Computed values

We ran DD-RSH-CAM on C₅FeSe₅ (No. 15) (under biaxial strain of +2% in the (100) plane) and found that its computed smallest direct gap is 2.875 eV.